DFT results

Formula  Case  Method  Remark  Result
clean Cu(100)  reaction [C6H6N]* + MoCl5 → Cl* + [C6H6N]MoCl4* at a full inhibitor layer of aniline (bound by aniline → C6H6N* + ½ H2; 3.9 per nm²), 1.01 nm² supercell  rev-vdW-DF2//r2SCAN+rVV10  not checked against measurements; the top may be a constrained point on the way into the layer  apparent activation energy relative to the separated reactants 0.86 eV
dehydrated amorphous SiO2 with 1.4 free OH groups per nm² and strained, exposed Si atoms  reaction [C4H9S]* + Ru(EtCp)2 → EtCp* + [C4H9S]Ru(EtCp) (Ru(EtCp)2 = bis(ethylcyclopentadienyl)ruthenium) at a full inhibitor layer of butanethiol (bound by BuSH → C4H9S* + H*; 0.7 per nm²), 1.45 nm² supercell  r2SCAN+rVV10  not checked against measurements; from a constrained structure, not a true saddle; one patch of a glass that a learned potential made; the slab has a lower form  apparent activation energy relative to the separated reactants 2.16 eV; surface reaction barrier starting from the adsorbed state 3.14 eV
a-HfO2 with an OH site density of 6.7 sites/nm²  reaction [C3H7O]* + Hf(NMe2)4 → NMe2* + [C3H7O]Hf(NMe2)3 (Hf(NMe2)4 = tetrakis(dimethylamido)hafnium) at a full inhibitor layer of isopropanol (bound by iPrOH + OH* → C3H7O* + H2O; 5.0 per nm²), less one molecule per cell,, 1.19 nm² supercell  r2SCAN+rVV10  not checked against measurements; an unconfirmed saddle; one patch of a glass that a learned potential made  apparent activation energy relative to the separated reactants 2.06 eV; surface reaction barrier starting from the adsorbed state 2.79 eV
clean TiN(100)  reaction [C2H5S]* + Ru(EtCp)2 → EtCp* + [C2H5S]Ru(EtCp) (Ru(EtCp)2 = bis(ethylcyclopentadienyl)ruthenium) at a full inhibitor layer of diethyl disulfide (bound by Et2S2 → 2 C2H5S*; 2.8 per nm²), 1.78 nm² supercell  rev-vdW-DF2//r2SCAN+rVV10  not checked against measurements; from a constrained structure, not a true saddle  apparent activation energy relative to the separated reactants 4.82 eV
a-MoO3 with 4.1 OH/nm² (Mo native oxide model)  reaction [C2H5O]* + HfCl4 → Cl* + [C2H5O]HfCl3 at a full inhibitor layer of ethanol (bound by EtOH + OH* → C2H5O* + H2O; 3.4 per nm²), 1.46 nm² supercell  ωB97M-V//r2SCAN+rVV10  not checked against measurements; from a constrained structure, not a true saddle; one patch of a glass that a learned potential made  apparent activation energy relative to the separated reactants -0.62 eV
0.25 ML O(hcp)/Ru(0001) in the (2×2) phase  reaction Ru(EtCp)2 → C14H17Ru* + H* (by C-H scission, with the H going to the surface's O; Ru(EtCp)2 = bis(ethylcyclopentadienyl)ruthenium) at a full inhibitor layer of butanethiol (bound by BuSH → C4H9S* + ½ H2; 5.7 per nm²), less one molecule per cell,, 1.76 nm² supercell  rev-vdW-DF2//r2SCAN+rVV10  not checked against measurements; from a constrained structure, not a true saddle; the inhibitors move aside, over an unknown barrier; the reference layer relaxed to a lower form  apparent activation energy relative to the separated reactants 3.26 eV; surface reaction barrier starting from the adsorbed state 3.82 eV; shift of the transition-state energy by the inhibitor, inhibited less uninhibited surface, each at its best site 3.83 eV
wurtzite CoO(0001) with 5.7 bridging OH per nm² (a model of cobalt's native oxide)  reaction O-H* + MoO2Cl2 → O-MoO2Cl* + HCl at a full inhibitor layer of acetylacetone (enol) (bound by Hacac + OH* → C5H7O2* + H2O; 2.8 per nm²), 1.40 nm² cell  rev-vdW-DF2//r2SCAN+rVV10  not checked against measurements; from a constrained structure, not a true saddle; the top may be a constrained point on the way into the layer; the true top may be higher; this method nearly closes the oxide's gap  apparent activation energy relative to the separated reactants -0.61 eV; surface reaction barrier starting from the adsorbed state 1.69 eV; shift of the transition-state energy by the inhibitor, inhibited less uninhibited surface, each at its best site 0.65 eV
bare TiC(100)  reaction [C4H9S]* + Hf(NMe2)4 → NMe2* + [C4H9S]Hf(NMe2)3 (Hf(NMe2)4 = tetrakis(dimethylamido)hafnium) at a full inhibitor layer of butanethiol (bound by BuSH → C4H9S* + H*; 2.5 per nm²), 1.21 nm² cell  rev-vdW-DF2//r2SCAN+rVV10  not checked against measurements; from a constrained structure, not a true saddle; the true top may be higher  apparent activation energy relative to the separated reactants 0.56 eV; surface reaction barrier starting from the adsorbed state 1.38 eV
amorphous Al2O3 with 7.2 OH per nm²  reaction O-H* + MoO2Cl2 → O-MoO2Cl* + HCl at a full inhibitor layer of trimethoxy(phenyl)silane (bound by SiPh(OMe)3 + H* → SiC8H11O2* + CH4O; 1.8 per nm²), 1.11 nm² cell  HSE06-D3(BJ)//r2SCAN+rVV10  not checked against measurements; one patch of a glass that a learned potential made; the slab has a lower form  apparent activation energy relative to the separated reactants -0.01 eV; surface reaction barrier starting from the adsorbed state 0.91 eV; final-state energy with products adsorbed, relative to reactants at infinite separation -0.06 eV; reaction energy between isolated reactants and isolated products -0.58 eV
clean Co(0001)  reaction MoO2Cl2 → MoO2Cl* + Cl* at a full inhibitor layer of butylphosphonic acid (bound by BuPO3H2 → PC4H10O3* + ½ H2; 5.4 per nm²), 1.47 nm² supercell  optB88-vdW//r2SCAN+rVV10  not checked against measurements; from a constrained structure, not a true saddle; the inhibitors move aside, over an unknown barrier; the top may be a constrained point on the way into the layer  apparent activation energy relative to the separated reactants 3.33 eV
clean Mo(110)  reaction MoO2Cl2 → MoO2Cl2* (between the inhibitors) at a full inhibitor layer of hexanethiol (bound by HexSH → C6H13S* + ½ H2; 5.9 per nm²), 1.54 nm² supercell  rev-vdW-DF2//r2SCAN+rVV10  not checked against measurements; the inhibitors move aside, over an unknown barrier; the top may be a constrained point on the way into the layer  apparent activation energy relative to the separated reactants 1.60 eV; surface reaction barrier starting from the adsorbed state 2.17 eV
bare Rh(111)  reaction Hf(NMe2)4 → C8H23HfN4* + H* (by C-H scission; Hf(NMe2)4 = tetrakis(dimethylamido)hafnium) at a full inhibitor layer of butanethiol (bound by BuSH → C4H9S* + ½ H2; 7.0 per nm²), 0.99 nm² cell  rev-vdW-DF2//r2SCAN+rVV10  not checked against measurements; a surface atom is drawn up, over an unknown barrier; from a constrained structure, not a true saddle; its electronic state is in doubt; r2SCAN+rVV10's magnetism here may be an artefact  apparent activation energy relative to the separated reactants 7.21 eV; surface reaction barrier starting from the adsorbed state 7.64 eV; shift of the transition-state energy by the inhibitor, inhibited less uninhibited surface, each at its best site 10.06 eV
clean W(110)  reaction [C8H18O3P]H* + Hf(NMe2)4 → [C8H18O3P]Hf(NMe2)3* + HNMe2 (Hf(NMe2)4 = tetrakis(dimethylamido)hafnium) at a full inhibitor layer of octylphosphonic acid (bound by OctPO3H2 → PC8H18O3* + ½ H2; 5.4 per nm²), 1.48 nm² supercell  r2SCAN+rVV10  not checked against measurements; from a constrained structure, not a true saddle  apparent activation energy relative to the separated reactants 8.10 eV; surface reaction barrier starting from the adsorbed state 8.70 eV
amorphous WO3 with 4.1 OH/nm² (model of the native oxide on W)  reaction O-H* + MoO2Cl2 → O-MoO2Cl* + HCl at a full inhibitor layer of 3-hexyne (bound by hexyne + H* → C6H11*; 2.7 per nm²), 1.46 nm² supercell  optB88-vdW//r2SCAN+rVV10  not checked against measurements; from a constrained structure, not a true saddle; one patch of a glass that a learned potential made  apparent activation energy relative to the separated reactants 1.04 eV; surface reaction barrier starting from the adsorbed state 1.71 eV; shift of the transition-state energy by the inhibitor, inhibited less uninhibited surface, each at its best site 1.32 eV
NH2/NH-terminated amorphous Si3N4 (4.3 NH2/nm², 4.3 NH/nm²)  reaction N-H* + Mn(iPr-amd)2 → N-Mn(iPr-amd)* + HiPr-amd (Mn(iPr-amd)2 = bis(N,N'-diisopropylacetamidinato)manganese), 2.33 nm² supercell  r2SCAN+rVV10  this method missed its lab check on barriers; a higher saddle may lie on the way; its edge-sharing tetrahedra may be unusually reactive; one patch of a glass that a learned potential made; the slab has a lower form  apparent activation energy relative to the separated reactants -1.14 eV
amorphous TiO2 with 4.1 OH per nm²  reaction O-H* + TiCl4 → O-TiCl3* + HCl at a full inhibitor layer of (dimethylamino)trimethylsilane (bound by SiMe3(NMe2) + H* → SiC3H9* + C2H7N; 3.4 per nm²), less one molecule per cell,, 1.46 nm² cell  HSE06-D3(BJ)//r2SCAN+rVV10  not checked against measurements; one patch of a glass that a learned potential made  apparent activation energy relative to the separated reactants -0.40 eV; surface reaction barrier starting from the adsorbed state 0.83 eV; shift of the transition-state energy by the inhibitor, inhibited less uninhibited surface, each at its best site 0.90 eV; final-state energy with products adsorbed, relative to reactants at infinite separation -1.07 eV; reaction energy between isolated reactants and isolated products -0.72 eV